Calculated properties

1. orthorhombic ScTiCo2Sb2 (Pmn2_1), 121Sb Mössbauer spectrum: r2SCAN mean IS (vs. InSb) 2.73 mm/s
2. tetragonal Rh2VSi (I4/mmm): r2SCAN bulk resistivity times mean free path along the axis where the product is largest 22.0 ×10⁻¹⁶ Ω m²